Calculated properties

Task: estimate the rev-vdW-DF2 with HSE06 band edges result for a Zn$_{i}$ center in rhombohedral BaTiO$_3$ (R3m) (with the pure elements as reservoirs) (remark: a lower state may be missing; not checked against measurements).
Answer: defect formation energy at mid-gap 2.49 eV and favored charge state for the Fermi level at the gap center 2 e

Task: estimate the r2SCAN meta-GGA result for the F-N complex (off-center substitutional F at the Ru site, interstitial N) in Ru (P6$_3$/mmc) (96-site supercell, 2.42 Å apart, sharing no host neighbours, F beside 3 Ru, N beside 5 Ru).
Answer: relaxation volume difference ΔΩ$_{rel}$ (pair minus sum of isolated defects) -1.6 Å3, greatest distance moved by a host atom 0.12 Å, net Bader charge of fluorine -0.67 e, d$_{min}$(F-Ru) 2.09 Å, off-centre shift of fluorine relative to its lattice site 0.77 Å and net Bader charge of nitrogen -0.99 e

Task: estimate the harmonic transition-state theory on RPBE//rev-vdW-DF2 result for the reaction HfCp2Cl2* + H* → HfCpCl2* + CpH* on Si-terminated HfSi(210) (axes b < c < a) (remark: the path may rise further; a lower path, on which other bonds change too, may exist; only an estimate, as no saddle converged).
Answer: log10 of the forward rate constant in s⁻¹ at 200 °C, per site at unit coverages -1.6, log10 of the forward rate constant in s⁻¹ at 300 °C, per site at unit coverages 0.9, log10 of the forward rate constant in s⁻¹ at 400 °C, per site at unit coverages 2.7 and log10(k$_{rev}$/s⁻¹) at 300 °C, per site at unit coverages 1.9

Q: What does r2SCAN+rVV10 give for a bilayer of GaSe-type In2SSe (Se-In-In-S from the bottom) on GaSe-type In2SSe (S-In-In-Se from the bottom) with its upper layer shifted 1/6 of the cell's long diagonal from AbbA AbbA stacking (sites lettered from the bottom, anions in capitals, AbbA BccB is at 1/3) (remark: not checked against measurements)?
A: The stacking energy relative to AbbA BccB is 49.76 meV per unit cell, the distance from the top atomic plane of the lower layer to the bottom atomic plane of the upper layer is 3.556 Å and the potential step ΔV (upper minus lower vacuum) is -0.2 mV.

Task: estimate the ωB97M-V/SMD//B3LYP-D4 result for the aqueous cleavage of the Si-N bond of Si(NH2)F2-N(SiH3)2 (a cluster model of silicon nitride) by two HF (3 further explicit waters, etchant at 1 mol/L, its parts already together, associative path) (remark: this method missed its lab check; no saddle was found, so a constrained structure stands in for it).
Answer: ΔE‡_el (separated reactants → TS1, Si-F bond formation) -20.8 kJ mol⁻¹

Task: estimate the r2SCAN meta-GGA result for diffusion of the pair of substitutional Cu and a vacancy on Co sites along the Σ11 (113)[1-10] symmetric tilt grain boundary in fluorite CoSi2 (remark: not checked against measurements; a path might leave an antisite behind; a lower path may exist).
Answer: migration energy barrier in the [1-10] direction 4.53 eV, migration energy barrier in the [33-2] direction 4.53 eV, lowest-direction migration energy relative to bulk 1.71 eV and migration barrier in the easiest direction minus the bulk's, plus the segregation energy -0.05 eV

Q: What does ωB97M-V/SMD//B3LYP-D4 give for the first transition state in the aqueous cleavage of the Si-Cl bond of Si(SiH3)3-Cl (a cluster model of silicon after a halogen's etch) by water (4 further explicit waters, in pure water, associative path; at this point: Si-O forms)?
A: The Wiberg bond order (WBO) of the silicon–chlorine bond to the leaving group is 0.55, the intrinsic atomic orbital (IAO) charge on the Si center is 0.28 e, the IAO charge on the leaving Cl is -0.54 e and the Wiberg bond order (WBO) of the forming silicon–oxygen bond is 0.25.

Task: estimate the HISS result for a H$_{i}$-O$_{i}$ pair in monoclinic Ga$_2$O$_3$ (net spin 1 μB at charge 0 and 0 μB at charge -1, in a metastable form at charge -1) (remark: one charge is never the lowest (negative U); such values missed their lab check).
Answer: vertical emission energy for recombination of a conduction band electron with the defect in charge state 0 0.07 eV and E$_{abs}$ for electron photoemission to the conduction band from q = -1 (vertical) 4.31 eV